First-principles data

At the diffusion Monte Carlo on cohesion (with LDA's fixed nodes, against r2SCAN+rVV10) level, Mg2SSe [R-3m, #166] shows a ΔE_coh (DMC − DFT) of -0.24 eV/atom.